First-principles data

formula  case  theory  H–O bond length at the defect [Å]  d(H···O) from the defect H to the closest acceptor it faces [Å]  average distance between the defect Al atom and 4 neighboring O atoms [Å]
argutite (germanium oxide)  substitutional Al impurity at the Ge site paired with the H interstitial, C1 geometry, q = 0  PBEsol at r²SCAN's lattice  1.007  1.878  1.868